Crystal	Case	Method	Remark	Infrared band strength per cell, summed over the two in-plane axes [km/mol]
amorphous Si3N4 with 4.3 NH2/nm² and 4.3 NH/nm²	band of the rock of CH3 bonded to N (the 2nd highest in wavenumber of 4 such; one mode per cell) at the reacting site after the step N-H* + Hf(NMe2)4 → N-Hf(NMe2)3* + HNMe2, 1.2 nm² surface cell	DFT-PBEsol	not checked against measurements; one small patch, and a learned potential made the glass; the product may have lower forms; rough, from few k-points	6.1